Calculated properties

Calculations on the etch step (*CH2)2(*O)SiF + H(g) → (*CH2)2SiF• + *OH (H• breaking the Si-O back bond, from the O side; CH2 in place of two of the site's O neighbours) on single-silanol-terminated (101) surface of α-cristobalite SiO2 with a hydroxyl density of 4.9 nm⁻² (1.63 nm² supercell) with transition-state theory on HSE06-D3(BJ)//r²SCAN+rVV10 with a CCSD(T) cluster correction (remark: this method missed its lab check on barriers; a lower path may exist; semilocal DFT tends to lower or remove radicals' barriers) yield a log10(r/s⁻¹) for barrier crossing per vacant site from the gas at 1 Torr and 25 °C of -31.2, a log10(r/s⁻¹) for barrier crossing per vacant site from the gas at 1 Torr and 250 °C of -15.6 and a log10(r/s⁻¹) for barrier crossing per vacant site from the gas at 1 Torr and 600 °C of -7.2.